Computed values

When the reaction SiCl4(g) → SiCl3* + Cl* (dissociative adsorption) at two bonded surface atoms (bare Si and bare Si) on otherwise H-saturated Si(110) (1.25 nm² cell) is calculated with transition-state theory on HSE06-D3(BJ)//r²SCAN+rVV10 with a CCSD(T) cluster correction (remark: r2SCAN+rVV10 missed its lab check on barriers), the log10 of the rate constant of crossing the barrier in s⁻¹ (from the adsorbed state, 800 °C) is 9.5 and the log10 of the rate constant of crossing the barrier in s⁻¹ (from the adsorbed state, 1000 °C) is 9.9.

We ran transition-state theory on HSE06-D3(BJ)//r²SCAN+rVV10 on the reaction (O)2Al(OiPr)* + H2O → (O)2Al(OH)* + iPrOH (co-reactant's ligand exchange; following O-H* + AlMe2(OiPr) → O-AlMe(OiPr)* + CH4 and then O-H* + O-AlMe(OiPr)* → (O)2Al(OiPr)* + CH4; the grafted Al is bonded to one Al, two O and one OH of the surface) on hydroxylated α-Al2O3(0001) surface (15.3 bridging OH nm⁻²) (1.37 nm² cell) (remark: r2SCAN+rVV10 missed its lab check on barriers; the products lie above the transition state) and found that its log10 of the rate constant of crossing the barrier in s⁻¹ (from the adsorbed state, 300 °C) is 8.6 and its log10 of the rate constant of crossing the barrier in s⁻¹ (from the adsorbed state, 400 °C) is 9.3.

We ran transition-state theory on RPBE//r²SCAN+rVV10 on the reaction H* + H* → H2(g) (recombinative desorption) at an adatom and the nearest rest atom (Ge-H and Ge-H) on Si(111)-2×2 with adatoms, otherwise clean (1.54 nm² cell) (remark: r2SCAN+rVV10 missed its lab check on barriers; its electronic state is in doubt) and found that its log10 of the rate constant of crossing the barrier in s⁻¹ (400 °C) is 0.5, its log10 of the rate constant of crossing the barrier in s⁻¹ (600 °C) is 3.5, its log10 of the rate constant of crossing the barrier in s⁻¹ (800 °C) is 5.4 and its log10 of the rate constant of crossing the barrier in s⁻¹ (1000 °C) is 6.7.

When the reaction O-Hf(NEtMe)3* + N2H4 → O-Hf(NEtMe)2(NHNH2)* + HNEtMe (co-reactant's ligand exchange; following O-H* + Hf(NEtMe)4 → O-Hf(NEtMe)3* + HNEtMe; the grafted Hf is bonded to one O and one OH of the surface) on α-cristobalite SiO2(101) with 4.9 single silanols per nm² (1.63 nm² cell) is calculated with transition-state theory on rev-vdW-DF2//r²SCAN+rVV10 (remark: r2SCAN+rVV10 missed its lab check on barriers; a barrierless path may exist; a higher saddle may lie on the way; a lower path may exist), the log10 of the rate constant of crossing the barrier in s⁻¹ (from the adsorbed state, 400 °C) is 4.2.

We ran transition-state theory on ωB97M-V//r²SCAN+rVV10 on the ligand transfer O* + SO2Cl2 → O-SO2Cl* + Cl*, which hands Cl to a top Hf atom (originally bonded to 5 O) on adsorbate-free amorphous HfO2 (1.19 nm² cell) (remark: not checked against measurements; one patch of a glass that a learned potential made; this method's largest rise lies between other states) and found that its log10 of the rate constant of crossing the barrier in s⁻¹ (from the adsorbed state, 150 °C) is 6.0, its log10 of the rate constant of crossing the barrier in s⁻¹ (from the adsorbed state, 250 °C) is 7.2 and its log10 of the rate constant of crossing the barrier in s⁻¹ (from the adsorbed state, 350 °C) is 7.9.

We ran transition-state theory on RPBE//r²SCAN+rVV10 on the reaction F* + H* → HF (ligand's removal by adsorbed hydrogen; following HF → F* + H*) on Rh(111) clean surface (0.99 nm² cell) (remark: not checked against measurements; its electronic state is in doubt; r2SCAN+rVV10's magnetism here may be an artefact) and found that its log10 of the rate constant of crossing the barrier in s⁻¹ (100 °C) is 5.3, its log10 of the rate constant of crossing the barrier in s⁻¹ (200 °C) is 7.1, its log10 of the rate constant of crossing the barrier in s⁻¹ (300 °C) is 8.2 and its log10 of the rate constant of crossing the barrier in s⁻¹ (400 °C) is 9.1.

When the reaction N-AlEt2* + NH3 → N-AlEt(NH2)* + C2H6 (co-reactant's ligand exchange; following N-H* + AlEt3 → N-AlEt2* + C2H6; the grafted Al is bonded to one N and one NH2 of the surface) on AlN(10-10) surface with every top-layer Al capped by one NH2 and every top-layer N capped by one H (0.93 nm² cell) is calculated with transition-state theory on HSE06-D3(BJ)//r²SCAN+rVV10 (remark: r2SCAN+rVV10 missed its lab check on barriers; a higher saddle may lie on the way), the log10 of the rate constant of crossing the barrier in s⁻¹ (from the adsorbed state, 300 °C) is -0.2 and the log10 of the rate constant of crossing the barrier in s⁻¹ (from the adsorbed state, 400 °C) is 1.6.

We ran transition-state theory on rev-vdW-DF2//r²SCAN+rVV10 on the etch step *RuCl + *Cl → RuCl2(g) (the Ru is an adatom, and takes Cl from the terrace) on Ru(0001) with 6.0 Cl per nm² on its terrace (1.01 nm² cell) (remark: not checked against measurements; its electronic state is in doubt; the products lie above the transition state) and found that its log10 of the rate constant of crossing the barrier in s⁻¹ (25 °C) is 9.8, its log10 of the rate constant of crossing the barrier in s⁻¹ (250 °C) is 11.1 and its log10 of the rate constant of crossing the barrier in s⁻¹ (600 °C) is 11.8.

We ran transition-state theory on r²SCAN+rVV10 on the reaction N-H* + SiH(NMe2)3 → N-Si(NMe2)3* + H2 (first ligand exchange) on β-Si3N4(0001) substrate with reactive-site densities of 6.0 NH2/nm² and 6.0 NH/nm² (1.50 nm² cell) (remark: this method missed its lab check on barriers) and found that its log10 of the rate constant of crossing the barrier in s⁻¹ (from the adsorbed state, 100 °C) is -12.2, its log10 of the rate constant of crossing the barrier in s⁻¹ (from the adsorbed state, 200 °C) is -7.0, its log10 of the rate constant of crossing the barrier in s⁻¹ (from the adsorbed state, 300 °C) is -3.6 and its log10 of the rate constant of crossing the barrier in s⁻¹ (from the adsorbed state, 400 °C) is -1.2.

When the reaction O-H* + Hf(NMe2)4 → O-Hf(NMe2)3* + HNMe2 (first ligand exchange) on GaN(0001), with OH on three in four of the top Ga atoms and H2O on the rest (1.05 nm² cell) is calculated with transition-state theory on rev-vdW-DF2//r²SCAN+rVV10 (remark: r2SCAN+rVV10 missed its lab check on barriers; a barrierless path may exist; a lower path may exist; the polar slab has an unscreened field), the log10 of the rate constant of crossing the barrier in s⁻¹ (from the adsorbed state, 100 °C) is 8.6, the log10 of the rate constant of crossing the barrier in s⁻¹ (from the adsorbed state, 200 °C) is 9.5, the log10 of the rate constant of crossing the barrier in s⁻¹ (from the adsorbed state, 300 °C) is 10.1 and the log10 of the rate constant of crossing the barrier in s⁻¹ (from the adsorbed state, 400 °C) is 10.5.

When the reaction Cl* + H* → HCl(g) (recombinative desorption) at neighbouring atoms of two dimers in one row (Si-Cl and C-H) on otherwise clean Si(001)-2×1 (2.36 nm² cell) is calculated with transition-state theory on RPBE//r²SCAN+rVV10 (remark: r2SCAN+rVV10 missed its lab check on barriers; a higher saddle may lie on the way; a state with two lone dangling bonds may have a lower, spin-polarized form; other bonds change too; the products lie above the transition state; the surface rearranged as it relaxed), the log10 of the rate constant of crossing the barrier in s⁻¹ (400 °C) is -2.7, the log10 of the rate constant of crossing the barrier in s⁻¹ (600 °C) is 1.2, the log10 of the rate constant of crossing the barrier in s⁻¹ (800 °C) is 3.6 and the log10 of the rate constant of crossing the barrier in s⁻¹ (1000 °C) is 5.3.

When the reaction SiH2Cl* → SiH2* + Cl* (decomposition of an adsorbed fragment; the group's Cl moves to a surface Ge atom that is bonded to its site, and its Si atom bonds to a surface Ge atom that is bonded to its site) at neighbouring atoms of two dimers in one row (Ge-SiH2Cl and Ge-Cl) on otherwise clean Ge(001)-2×1 (2.56 nm² cell) is calculated with transition-state theory on rev-vdW-DF2//r²SCAN+rVV10 (remark: r2SCAN+rVV10 missed its lab check on barriers), the log10 of the rate constant of crossing the barrier in s⁻¹ (300 °C) is 7.2, the log10 of the rate constant of crossing the barrier in s⁻¹ (400 °C) is 8.0 and the log10 of the rate constant of crossing the barrier in s⁻¹ (500 °C) is 8.6.

When the ligand transfer Cl* + Sn(acac)2 → acac* + SnCl(acac), which hands acac to a top Mg atom (originally bonded to 5 Cl) on MgCl2(10-14) (1.56 nm² cell) is calculated with transition-state theory on r²SCAN+rVV10 (remark: this method missed its lab check on barriers; a lower path may exist; the products lie above the transition state), the log10 of the rate constant of crossing the barrier in s⁻¹ (from the adsorbed state, 150 °C) is 4.3, the log10 of the rate constant of crossing the barrier in s⁻¹ (from the adsorbed state, 250 °C) is 5.8 and the log10 of the rate constant of crossing the barrier in s⁻¹ (from the adsorbed state, 350 °C) is 6.9.